crystal	space group	case	method	result
Mg₂AgGaTe₄	#121	+4.5% [001] uniaxial strain, lateral dimensions fixed	r²SCAN+SOC	strain energy 10.31 meV atom⁻¹; uniaxial tensile stress (negative in compression) 2.241 GPa
B2 TiCo	Pm-3m	+3% biaxial strain in the (110) plane	PET-OMat-S (machine-learned potential)	strain energy 17.12 meV atom⁻¹; mean in-plane stress (negative in compression) 6.624 GPa
Mg₂BrI₃	#6	-3% [010] uniaxial strain	r²SCAN+rVV10	strain energy 4.930 meV atom⁻¹; uniaxial tensile stress (negative in compression) -1.629 GPa
Rb₂OsO₂F₄	#12	+2.25% [010]/[100] shear strain	r²SCAN-L	strain energy 0.453 meV atom⁻¹; τ 0.395 GPa
PdPbF6	R-3	-1% biaxial strain in the (0001) plane	DFT-r2SCAN	strain energy 0.271 meV atom⁻¹; mean in-plane stress (negative in compression) -0.288 GPa
α-quartz SiO₂	-	+1% [0001] uniaxial strain	Tersoff (force field)	strain energy 0.293 meV atom⁻¹; uniaxial tensile stress (negative in compression) 0.686 GPa
BaNbP₂O₈	#12	+0.75% [100] uniaxial strain	r²SCAN+rVV10	strain energy 0.138 meV atom⁻¹; uniaxial tensile stress (negative in compression) 0.408 GPa
SrBiAsO₆	#149	under biaxial strain of -2.4% in the (0001) plane	DFT-r2SCAN	strain energy 15.20 meV atom⁻¹; mean in-plane stress (negative in compression) -7.263 GPa
NbSbP₂O₁₀	#99	under biaxial strain of +1.6% in the (001) plane	r²SCAN+D3(BJ)-ATM	strain energy 7.370 meV atom⁻¹; mean in-plane stress (negative in compression) 6.238 GPa
In₂PbGeTe₂	#8	+3% biaxial strain in (001), no Poisson relaxation	DFT (LDA)	strain energy 15.16 meV atom⁻¹; mean in-plane stress (negative in compression) 2.258 GPa
Mg2TiO4	P-3m1	+3% shear strain between [1-100] and [0001]	DFT-r2SCAN	strain energy 1.375 meV atom⁻¹; τ 1.318 GPa
Cs₄BaSr₃Bi₄	#121	under biaxial strain of +1.6% in the (001) plane	PET-OMat-S (machine-learned potential)	strain energy 1.585 meV atom⁻¹; mean in-plane stress (negative in compression) 0.290 GPa
AgAlSe2	P-4m2	+2.4% biaxial strain in the (001) plane	PBEsol+D3(BJ)	strain energy 4.415 meV atom⁻¹; mean in-plane stress (negative in compression) 1.288 GPa
Cd₄MgZnSe₅Te	#8	under biaxial strain of -3% in the (001) plane	DFT-r2SCAN	strain energy 10.86 meV atom⁻¹; mean in-plane stress (negative in compression) -2.088 GPa
B₃As₂Sb	#156	-2.25% biaxial strain in (101̄0), no Poisson relaxation	PET-OMat-S (machine-learned potential)	strain energy 15.31 meV atom⁻¹; mean in-plane stress (negative in compression) -7.425 GPa
Ba2PbF6	Immm	+1.6% biaxial strain in the (010) plane, other dimensions held	SevenNet-l3i5+D3(BJ) (machine-learned potential)	strain energy 4.202 meV atom⁻¹; mean in-plane stress (negative in compression) 2.096 GPa